Computed values

Compound & Symmetry & Case & measured & Method & Remark & Result \\
\hline
Ta2NbSi6 & C222 & - & - & PET-OMat-S (machine-learned potential) & - & atomic volume 15 Å^3/atom \\
MoSeTe & R3m & sheet, 4 layers & - & r²SCAN+D3(BJ) & - & cleavage energy Ecl 0.5 J/m² \\
L12 Ni3Fe & - & Zn-on-Ni substitution (Zn(Ni)), substituted fraction x = 1/24 & - & DFT (PBE) & doubtful & M_tot per cell 37.09 μ_B \\
orthorhombic Mg2Zn3O5 & Imm2, #44 & - & Zn0.6Mg0.4O (alloy, wurtzite, P63mc): optical gap 4.35 eV (film, 298 K, direct-gap plot, excitonic edge, barrier layer, optical transmittance) & hybrid DFT (HSE06) & - & theoretical widest DOS gap near the Fermi level EF 3.340 eV; theoretical energy gap between occupied and unoccupied states 3.340 eV \\
Co2NiSi6 & I4/mmm & (100) surface, 5.7 Å film & - & DFT (PBEsol) & - & WF 5.0 eV \\
monoclinic ZrSn3S8 & C2/m, #12 & - & - & revTPSS & doubtful: it includes the strain energy of another functional's geometry & ΔEf -0.7 eV/atom \\
MgO & - & (110) face, 9.0 Å thick layer & MgO (Fm-3m): electron affinity 1 eV & r²SCAN+D4 & - & EA 2.1 eV \\
trigonal SnSi3C2Ge2 & P3m1, #156 & Sb-on-Sn substitution (Sb(Sn)), substituted fraction x = 1/4 & - & r²SCAN+SOC & - & DOS within ~0.4 eV of EF 0.141 states/eV per atom \\
monoclinic NbVO5 & Cm, #8 & - & - & DFT (PBEsol) & - & ΔEf -2.5 eV/atom \\
monoclinic PtSSe & C2/m, #12 & Sb-on-S substitution (Sb(S)), substituted fraction x = 1/12 & - & DFT (PBE) & - & DOS within ~0.4 eV of EF 0.205 states/eV per atom \\
trigonal GeSe2 & P-3m1, #164 & sheet, 1 monolayer & - & PBE+D3(BJ) & - & DOS within ~0.2 eV of EF 0.298 states/eV per atom \\
orthorhombic SrH2 & - & (001) face, 10.8 Å thick layer & - & rSCAN & - & ionization potential (IP) 4.6 eV \\
trigonal MgZnO2 & P3m1, #156 & (11-20) face, 6.6 Å thick layer & - & MACE-MPA-0 (machine-learned potential) & - & surface energy σ 1.1 J/m² \\
orthorhombic HfNi4AsP & Cmmm, #65 & - & - & DFT (r2SCAN) & - & mass per unit volume 9.880 g/cm³; average nearest-neighbor distance 2.314 Å; a 9.820 Å; lattice parameter b 9.840 Å; c 3.612 Å; mean bond length at the As site for 6-fold coordination 2.332 Å \\
delta-AuSn & P63/mmc, #194 & - & - & LDA (VWN) & - & DOS within ~0.4 eV of EF 0.333 states/eV per atom \\
TiSnSi2O8 & Pm & - & - & DFT (PBEsol) & - & harmonic mean of the directional hole effective masses 1.587 mₑ \\
monoclinic BiSb3Se2Te4 & Cm, #8 & - & - & PET-OMat-S (machine-learned potential) & - & ΔEf -0.2 eV/atom \\
tetragonal HfZrSn2Si4O16 & P-4m2, #115 & - & - & MACE-MPA-0 (machine-learned potential) & - & compression modulus 201 GPa \\
hexagonal LaPd2In & P63/mmc, #194 & (10-10) face, 12.0 Å thick layer & - & DFT (r2SCAN) & doubtful: it includes the strain energy of another functional's geometry & surface energy σ 1.3 J/m² \\
PbCl2-type CaF2 & - & (010) face, 3.6 Å thick layer & CaF2 (Fm-3m): surface energy 0.45 J/m² (experimental) & DFT (PBEsol) & doubtful: it includes the strain energy of another functional's geometry & surface energy σ 0.4 J/m² \\
tetragonal Na3VO4 & I-42m, #121 & (100) face, 7.5 Å thick layer & - & DFT (PBEsol) & - & EA 3.4 eV \\
monoclinic HfSn2S2Se4 & Cm, #8 & - & - & SevenNet-l3i5+D3(BJ) (machine-learned potential) & - & compression modulus 32 GPa \\
monoclinic HfSn3O8 & C2/m, #12 & - & - & DFT (PBEsol) & - & theoretical bandgap energy 2.0 eV \\
orthorhombic CaAg & Cmcm, #63 & (001) face, 9.1 Å thick layer & - & DFT (r2SCAN) & - & WF 3.1 eV \\